DFT results

Q: What does HSE06 give for the (11-20) surface of Mn2AsSb (P-6m2) (3.7 Å film)?
A: The density of states within about 0.2 eV of the Fermi level is 0.285 states/eV per atom and the largest spin moment on one atom is 4.265 μB.

Task: estimate the HSE06 result for a TaRu2Ge(100) slab (I4/mmm) (4.1 Å film).
Answer: density of states within about 0.2 eV of the Fermi level 0.654 states/eV per atom